First-principles data

polar orthorhombic HfO2 (space group 29) with a cation-site Ti fraction of 6.25% (biaxially strained (-2%) (001) film, single Hf30Ti2O64 SQS, coherent polarization reversal, O-crossing path through Pbcm (cation planes traversed)) was studied in r2SCAN+rVV10, where its volume per cation site (TS) equals 31.72 Å^3 and its theoretical band gap (at the transition state) equals 3.46 eV.
Within r2SCAN+rVV10, B-doped polar orthorhombic HfO2 (Pca2₁) with B on 12.5% of cation sites and charge-compensating vacancies on 3.12% of O sites (unstressed, one Hf28B4O62 SQS, uniform polarization inversion, polar → tetragonal → reversed polar) (remark: the tetragonal structure is no minimum here, so the path may pass by others) is found to have a volume per cation site (TS) of 33.05 Å^3 and a theoretical band gap (at the transition state) of 4.64 eV.
Within r2SCAN+rVV10, polar orthorhombic Hf0.5Zr0.5O2 (space group 29) with a cation-site Si fraction of 6.25% ((001) film, ε_xx = ε_yy = -2%, single SQS cell (Hf15Zr15Si2O64), lowest unconstrained switching pathway found, 32 f.u. switched) is found to have a volume per cation site (TS) of 32.56 Å^3 and a theoretical band gap (at the transition state) of 4.49 eV.
antipolar orthorhombic (Pbca) HfO2 with Sr on 6.25% of the cation sites and compensating vacancies on 3.12% of the O sites, with the dopants filling adjacent cation planes in turn, normal to the polar phase's b axis (Hf30Sr2O62 supercell, zero stress) was studied in r2SCAN+rVV10, where its cell volume normalised by the number of cation sites equals 33.56 Å^3.
Within r2SCAN+rVV10, antipolar orthorhombic (Pbca) HfO2 with Er on 18.8% of the cation sites and compensating vacancies on 4.69% of the O sites (stress-free, one quasi-random Hf26Er6O61 cell) (remark: a more distorted form of the stress-free antipolar phase is lower) is found to have a cell volume normalised by the number of cation sites of 33.92 Å^3.
Within r2SCAN+rVV10, Y-doped polar orthorhombic Hf0.5Zr0.5O2 (Pca2₁) with Y on 6.25% of cation sites and charge-compensating vacancies on 1.56% of O sites ((111) film, -2% biaxial strain, Hf15Zr15Y2O63 SQS cell, homogeneous polarization switching via the tetragonal phase) is found to have a volume per cation site (TS) of 33.37 Å^3 and a theoretical band gap (at the transition state) of 4.15 eV.
orthorhombic Pca2_1 HfO2 with Al and Ce on 12.5% and 6.25% of the cation sites and compensating V_O on 3.12% of the O sites (fully relaxed at zero stress, one Hf26Al4Ce2O62 special quasirandom structure, uniform switching path that exchanges the polar and spacer layers) was studied in r2SCAN+rVV10, where its volume per cation site (TS) equals 33.29 Å^3 and its theoretical band gap (at the transition state) equals 2.06 eV.
Sc-doped wurtzite AlN with Sc on 50% of cation sites (film orientation (0001), biaxial strain -1%, one Al24Sc24N48 SQS, switching path: uniform, via layered hexagonal) was studied in r2SCAN+rVV10, where its volume per cation site (TS) equals 21.86 Å^3, its ratio of lattice constants c/a at the transition state equals 1.342 and its theoretical band gap (at the transition state) equals 1.27 eV.
Within r2SCAN+rVV10, the nonpolar Pbcn phase of Hf0.5Zr0.5O2 with 6.25% cation-site Sc and 3.12% anion-site F substitution (stress-free, Hf15Zr15Sc2O62F2 SQS supercell, one configuration) is found to have a cell volume normalised by the number of cation sites of 36.70 Å^3.
Sr-doped polar orthorhombic HfO2 (Pca2₁) with Sr on 3.12% of cation sites and charge-compensating vacancies on 1.56% of O sites (biaxially strained (-2%) (111) film, single Hf31SrO63 SQS, coherent polarization reversal, O-crossing path through Pbcm (cation planes traversed)) was studied in r2SCAN+rVV10, where its volume per cation site (TS) equals 32.17 Å^3 and its theoretical band gap (at the transition state) equals 3.93 eV.
rock salt GaN with Ca on 16.7% of the cation sites and Zr on 16.7% of the cation sites (stress-free, one quasi-random Ga32Ca8Zr8N48 cell) was studied in r2SCAN+rVV10, where its cell volume normalised by the number of cation sites equals 22.86 Å^3.
Within r2SCAN+rVV10, charge-compensated Sc-doped tetragonal ZrO2 (P42/nmc) with Sc on 6.25% of cation sites and vacancies on 1.56% of O sites (in-plane lattice fixed to the polar phase's (111) plane at -1% biaxial strain, most stable orientation of this phase, one Zr30Sc2O63 special quasirandom structure) is found to have a cell volume normalised by the number of cation sites of 33.29 Å^3 and an average in-plane stress (positive = tensile, negative = compressive) of -1.0 GPa.
Y-doped wurtzite Al0.75Sc0.25N with Y on 8.33% of cation sites (film orientation (0001), biaxial strain 0%, one Al32Sc12Y4N48 SQS, switching path: uniform, via layered hexagonal) was studied in r2SCAN+rVV10, where its volume per cation site (TS) equals 21.32 Å^3, its ratio of lattice constants c/a at the transition state equals 1.391 and its theoretical band gap (at the transition state) equals 1.83 eV.
Ni-doped polar orthorhombic Hf0.5Zr0.5O2 (Pca2₁) with Ni on 6.25% of cation sites and charge-compensating vacancies on 3.12% of O sites (zero pressure, single Hf15Zr15Ni2O62 SQS realization, uniform (no nucleation or domain walls) switching via Pbcm with through-plane O displacement past the cations) was studied in r2SCAN+rVV10, where its volume per cation site (TS) equals 32.94 Å^3 and its theoretical band gap (at the transition state) equals 2.10 eV.
Within r2SCAN+rVV10, wurtzite ZnO with Mg on 50% of the cation sites, with the dopants confined to every second basal plane (stress-free, Zn24Mg24O48 cell, uniform polarization reversal through the layered hexagonal structure) is found to have a volume per cation site (TS) of 22.71 Å^3, a ratio of lattice constants c/a at the transition state of 1.362 and a theoretical band gap (at the transition state) of 2.26 eV.
Within r2SCAN+rVV10, La/Ta co-doped tetragonal HfO2 (P42/nmc) with 3.12% La and 3.12% Ta on the cation sites (stress-free, Hf30LaTaO64 SQS supercell, one configuration) (remark: the tetragonal cell is distorted, and is tetragonal only on average) is found to have a cell volume normalised by the number of cation sites of 33.47 Å^3.